Calculated properties

## gaseous CMe2⁺, doublet, cation of: dimethylcarbon
ωB97X-D3(BJ) results
C-C distance (center to ligand): 1.413 Å
C-C-C angle (at the central atom): 143 degrees

## gaseous C2H⁺, triplet, cation of: ethynyl radical
ωB97X-D3(BJ) results
C-C internuclear distance: 1.249 Å
length of the C–H bond: 1.086 Å
C-C-H angle: 180 degrees

## gaseous CHF2CH2⁻, singlet, in loosely held pieces, anion of: 2,2-difluoroethyl radical
ωB97X-D3(BJ) results
C-C internuclear distance: 1.326 Å
shortest d(C–H): 1.083 Å
shortest d(C–F): 1.374 Å

## gaseous CMe, name: methylcarbon
ωB97X-D3(BJ) results
C-C internuclear distance: 1.441 Å

## gaseous CMe2, name: dimethylcarbon
ωB97X-D3(BJ) results
remark: a ground state's spin is unsure
C-C distance (center to ligand): 1.472 Å
C-C-C angle (at the central atom): 112 degrees